Computed values

Task: estimate the optB88-vdW result for a (100)-oriented surface of PdTi2Si2 in P4/mbm, tetragonal (9.3 Å thick film) (remark: doubtful: it includes the strain energy of another functional's geometry).
Answer: surface energy 2.1 J/m2

Q: What does PET-OMat-S (machine-learned potential) give for a (001)-oriented surface of iron tetraboride in Pnnm, orthorhombic (6.0 Å thick film)?
A: The surface energy is 2.5 J/m2.

Q: What does PBEsol give for a (100)-oriented surface of Ga3Co in P42/mnm, tetragonal (6.2 Å thick film)?
A: The surface energy is 1.7 J/m2.

Task: estimate the r²SCAN result for a (001)-oriented surface of WNb in P4/nmm, tetragonal (6.5 Å thick film).
Answer: surface energy 3.1 J/m2

Q: What does PET-OMat-S+D3(BJ) (machine-learned potential) give for the (10-10) surface of KBiS2 in P-3m1 (10.5 Å film)?
A: The surface energy is 0.5 J/m2.

Q: What does r²SCAN give for the (11-20) surface of Fe2CoNi in R3m (3.7 Å film)?
A: The surface energy is 2.4 J/m2.

Q: What does HSE03 give for the (110) surface of RuO2 in C2/m (9.0 Å film) (remark: doubtful: it includes the strain energy of another functional's geometry)?
A: The surface energy is 1.6 J/m2.

Q: What does PBEsol give for a (110)-oriented surface of GaIn2As3 in C2221, orthorhombic (5.7 Å thick film)?
A: The surface energy is 0.7 J/m2.

Q: What does PBEsol give for the (100) surface of MgTi2Ga2 in P4/mbm (10.4 Å film)?
A: The surface energy is 1.9 J/m2.

Task: estimate the r²SCAN result for the (100) surface of Zr2PdH2 in I4/mmm (7.9 Å film).
Answer: surface energy 1.8 J/m2

Task: estimate the HSE06 result for a (101)-oriented surface of SnAu2Lu2 in P42/mnm, tetragonal (10.5 Å thick film) (remark: doubtful: it includes the strain energy of another functional's geometry).
Answer: surface energy 1.1 J/m2

Q: What does LDA give for the (001) surface of ScZrCoSi2 in C2/m (8.2 Å film) (remark: doubtful: it includes the strain energy of another functional's geometry)?
A: The surface energy is 2.4 J/m2.

Q: What does PBEsol give for a (10-11)-oriented surface of Mo5Ta2 in R-3m, rhombohedral (7.6 Å thick film)?
A: The surface energy is 3.6 J/m2.

Task: estimate the HSE06 result for a (111)-oriented surface of AuCu3-type Tl3Yb (8.2 Å thick film) (remark: doubtful: it includes the strain energy of another functional's geometry).
Answer: surface energy 0.5 J/m2

Q: What does r²SCAN give for a (110)-oriented surface of Mn3CrV4 in P4/mmm, tetragonal (6.0 Å thick film) (remark: doubtful)?
A: The surface energy is 2.4 J/m2.

Q: What does PBEsol give for the (10-10) surface of LiZrSe2 in P-3m1 (9.6 Å film)?
A: The surface energy is 0.6 J/m2.

Task: estimate the r²SCAN result for a (001)-oriented surface of Rh4LaGe2 in P42/mnm, tetragonal (9.7 Å thick film).
Answer: surface energy 1.9 J/m2

Task: estimate the MACE-MPA-0 (machine-learned potential) result for a (100)-oriented surface of NiBaSi in P4/nmm, tetragonal (4.0 Å thick film).
Answer: surface energy 0.6 J/m2

Q: What does BEEF-vdW give for a (100)-oriented surface of IrTi4Zr in C2/m, monoclinic (4.0 Å thick film) (remark: doubtful: it includes the strain energy of another functional's geometry)?
A: The surface energy is 2.2 J/m2.

Q: What does MEAM (force field) give for the (110) surface of Ni8Cu in I4/mmm (10.4 Å film)?
A: The surface energy is 1.9 J/m2.

Task: estimate the r²SCAN result for the (100) surface of CaPtZnAl2 in I4mm (12.4 Å film).
Answer: surface energy 1.2 J/m2

Q: What does PBEsol give for the (110) surface of NpSb2 in Cmce (4.3 Å film)?
A: The surface energy is 0.7 J/m2.

Task: estimate the HSE06 result for a (001)-oriented surface of Pd4SrSi2 in P42/mnm, tetragonal (7.5 Å thick film) (remark: doubtful: it includes the strain energy of another functional's geometry).
Answer: surface energy 1.3 J/m2

Q: What does MACE-MPA-0 (machine-learned potential) give for a (010)-oriented surface of WMnGa2O8 in Cmmm, orthorhombic (10.0 Å thick film)?
A: The surface energy is 0.3 J/m2.